monoclinic C8H8N2O2 in No. 15, at 1.5 GPa; HSE06+D3(BJ); lowest Γ-point phonon frequency excluding acoustic modes (imaginary reported as negative) 76.60 cm^-1
trigonal MnNa2O8P2Sr in No. 164; HLE16; electron band mass 2.78 m_e
γ-tellurium(IV) oxide in No. 19, +2% strain along the [001] axis, no transverse cell relaxation; DSH+SOC (remark: doubtful: a control may not isolate what it is meant to, or may not be quite as described); absorption edge at α = 10 μm⁻¹ 5.636 eV
tetragonal IrNi2Ta in No. 123, fixed TaCoNi2 cell; GGA-PBEsol; elastic stiffness coefficient c13 294.3 GPa; elastic stiffness coefficient c33 556.7 GPa; elastic stiffness coefficient c44 217.1 GPa; maximum local spin moment 0.000 Bohr magnetons; Poisson's ratio (Voigt–Reuss–Hill average) 0.310; longitudinal sound velocity v_l (polycrystalline) 6.167 km s⁻¹
monoclinic AlIn2N4P in No. 6, fixed In2AlBN4 cell; r²SCAN; average nearest-neighbor distance ⟨d_NN⟩ 1.833 angstrom; average P-site bond length (2 nearest neighbors) 1.689 angstrom
trigonal NiPdSiSr in No. 164; SCAN; density of states within about 0.2 eV of the Fermi energy 0.508 states/eV per atom
cubic Cu3Eu3Sb4 in No. 220; PBE+U; volume per atom 24.8 Å^3/atom
PtCu3Al in Imm2, +2.25% shear strain between [001] and [100]; MACE-MPA-0 (machine-learned potential); elastic strain energy 1.063 meV/atom; shear component of the stress tensor 1.154 GPa
monoclinic C4CrHfNb2 in No. 12; MACE-MPA-0 (machine-learned potential); lowest Γ-point phonon frequency excluding acoustic modes (imaginary reported as negative) -65.35 cm^-1
trigonal Cs2F6Fe in No. 164, NM calculation; GGA-PBEsol; volume per atom 17.4 Å^3/atom
orthorhombic Au3Mo in No. 59; PBEsol+DMFT; largest local d moment surviving at long times in the paramagnet 1.117 Bohr magnetons; instantaneous d-shell moment (maximum over sites) 2.181 Bohr magnetons; ratio of the quasiparticle effective mass to the band mass 1.751
tetragonal CoCu2In2PtZr2 in No. 115; MACE-MPA-0 (machine-learned potential); lowest Γ-point phonon frequency excluding acoustic modes (imaginary reported as negative) 20.84 cm^-1
orthorhombic Ag3CuRu2 in No. 38; mBEEF; magnetic moment per atom 0.64 μB/atom
tetragonal Ba4ClSbTe2 in No. 139; SG4; Debye characteristic temperature from elastic data 174.8 K
orthorhombic Cs2PdTe2 in No. 71; vdW-DF; calculated minimum vertical band gap 1.452 eV
tetragonal BaSrTe2 in No. 123; r²SCAN; volume per atom 41.1 Å^3/atom